Simulation summary

LDA gives the point defect $\mathrm{Cd_{Cu}}$ (site 2 of 3) in ScCu$_{2}$InO$_{4}$ (space group C2/m, no. 12) (1 out of 8) (remark: doubtful: it includes the strain energy of another functional's geometry) a ΔE$_{sub}$ of 0.51 eV. r²SCAN+D3(BJ)-ATM gives the point defect $\mathrm{Bi_{Sn}}$ in orthorhombic CdSnO$_{3}$ (1 out of 8) a ΔE$_{sub}$ of 3.18 eV. SevenNet-0 (machine-learned potential) predicts that the point defect $\mathrm{Sb_{Se}}$ (site 2 of 2) in ordered ZnS$_{0.375}$Se$_{0.25}$Te$_{0.375}$ (space group Pm, no. 6) (1 out of 4) has a ΔE$_{sub}$ of 1.54 eV. PBEsol predicts that Hf substituting for Ti (site 1 of 2) in Ti4AlSiC2 (space group P-6m2) (1 in 16) has a ΔE$_{sub}$ of 0.25 eV. BLYP gives the point defect $\mathrm{Zr_{Mo}}$ (site 1 of 2) in MoN (space group P6$_{3}$/mmc, no. 194) (1 out of 36) (remark: doubtful: it includes the strain energy of another functional's geometry) a ΔE$_{sub}$ of -2.42 eV. HSE06 predicts that the point defect $\mathrm{Cd_{Au}}$ in Y$_{2}$Rh$_{3}$Au (space group R$\bar{3}$m, no. 166) (1 out of 4) has a ΔE$_{sub}$ of 0.62 eV. MACE-MPA-0 (machine-learned potential) predicts that the point defect $\mathrm{Cd_{Ga}}$ in LaRu$_{2}$Ga$_{2}$B (space group P4/mmm, no. 123) (1 out of 8) has a ΔE$_{sub}$ of 1.36 eV. r²SCAN predicts that the point defect $\mathrm{Si_{Al}}$ (4-fold site) in ordered YCu$_{2}$Ga$_{0.5}$Al$_{1.5}$ (space group C222, no. 21) (1 out of 9) has a ΔE$_{sub}$ of -0.03 eV. PBEsol predicts that Nb substituting for Ti in TiWSi (space group Pnma) (1 in 8) has a ΔE$_{sub}$ of 0.41 eV. PBEsol+D3(BJ) gives Sn substituting for Ga (site 2 of 6) in Ga3P2As (space group P3m1) (1 in 24) (remark: doubtful: it includes the strain energy of another functional's geometry) a ΔE$_{sub}$ of 1.44 eV. r²SCAN+rVV10 predicts that the point defect $\mathrm{Ga_{Sn}}$ in NiAuSnSb (space group P3m1, no. 156) (1 out of 9) has a ΔE$_{sub}$ of -0.03 eV. HSE06 predicts that the point defect $\mathrm{Hf_{Ca}}$ in Ca$_{2}$RhPt$_{3}$Si$_{4}$ (space group C222, no. 21) (1 out of 6) has a ΔE$_{sub}$ of 0.39 eV. r²SCAN predicts that the point defect $\mathrm{Cu_{Ca}}$ in perovskite CaTiO$_{3}$ (space group Pnma, no. 62) (1 out of 8) has a ΔE$_{sub}$ of 6.71 eV. PBEsol predicts that the point defect $\mathrm{Ti_{W}}$ in tetragonal WO$_{3}$ (space group P4/ncc, no. 130) (1 out of 8) (remark: doubtful) has a ΔE$_{sub}$ of 1.59 eV. AM05 predicts that the point defect $\mathrm{Mg_{Sn}}$ in NiAs-type SnCu (space group P6$_{3}$/mmc, no. 194) (1 out of 16) (remark: doubtful: it includes the strain energy of another functional's geometry) has a ΔE$_{sub}$ of 0.03 eV. HSE06 predicts that the point defect $\mathrm{Pb_{Bi}}$ in Zr$_{6}$PdBi$_{2}$ (space group P31m, no. 157) (1 out of 6) (remark: doubtful: it includes the strain energy of another functional's geometry) has a ΔE$_{sub}$ of 0.45 eV. r²SCAN+rVV10 gives the point defect $\mathrm{Mg_{Na}}$ (site 1 of 2) in Na$_{2}$TlSbI$_{6}$ (space group R3, no. 146) (1 out of 8) (remark: doubtful: it includes the strain energy of another functional's geometry) a ΔE$_{sub}$ of 1.33 eV. PBEsol gives Au substituting for Ag in La2AgCu (space group Pmn21) (1 in 8) a ΔE$_{sub}$ of -1.16 eV. r²SCAN+rVV10 predicts that Br substituting for O in reidite (ZrSiO4) (space group I41/a) (1 in 16) has a ΔE$_{sub}$ of 7.83 eV. HSE06 predicts that the point defect $\mathrm{Pd_{Pt}}$ in Pt$_{2}$Al (space group Fm$\bar{3}$m, no. 225) (1 out of 16) has a ΔE$_{sub}$ of 0.13 eV. SOGGA gives Sb substituting for As (next to 4 Ga) in In3Ga5As8 (space group Fmm2) (1 in 16) (remark: doubtful: it includes the strain energy of another functional's geometry) a ΔE$_{sub}$ of 0.45 eV. PBEsol gives the point defect $\mathrm{Fe_{Ni}}$ in HfNiP (space group P$\bar{6}$m2, no. 187) (1 out of 12) a ΔE$_{sub}$ of 0.73 eV. MACE-MPA-0 (machine-learned potential) predicts that Sn substituting for In (next to 2 As and 2 P) in In5P2As2Sb (space group Cm) (1 in 15) has a ΔE$_{sub}$ of 0.81 eV. HSE06 gives Ni substituting for Fe in FeAl3Si2 (space group Pbcn) (1 in 4) (remark: doubtful) a ΔE$_{sub}$ of -0.80 eV. r²SCAN predicts that Ca substituting for Sr in SrSiO3 (space group Pm-3m) (1 in 8) has a ΔE$_{sub}$ of -0.37 eV. r²SCAN gives Pd substituting for Pt (11-fold site) in Pt5SnP (space group P4/mmm) (1 in 20) a ΔE$_{sub}$ of -0.27 eV. LDA gives the point defect $\mathrm{Te_{Se}}$ in SbSeCl (space group P6$_{3}$mc, no. 186) (1 out of 18) (remark: doubtful: it includes the strain energy of another functional's geometry) a ΔE$_{sub}$ of 0.26 eV. PBEsol gives S substituting for Se in Y3Se2 (space group P-3m1) (1 in 14) a ΔE$_{sub}$ of -0.56 eV. r²SCAN+D3(BJ)-ATM predicts that S substituting for As in Ba2Ca2As2O (space group I4/mmm) (1 in 10) has a ΔE$_{sub}$ of -0.93 eV. HSE06 predicts that the point defect $\mathrm{Ga_{Sb}}$ in famatinite-type Cu$_{3}$SbSe$_{4}$ (1 out of 4) has a ΔE$_{sub}$ of -0.61 eV. PET-OMat-S (machine-learned potential) predicts that the point defect $\mathrm{Sb_{Sn}}$ in PbSn$_{2}$HgTe$_{4}$ (space group Pmmm, no. 47) (1 out of 8) has a ΔE$_{sub}$ of 0.44 eV. PBEsol gives the point defect $\mathrm{N_{S}}$ (next to 2 Nb and 1 Ta) in a sheet of HfTaNb$_{2}$S$_{8}$ (1 out of 24) a ΔE$_{sub}$ of 0.66 eV.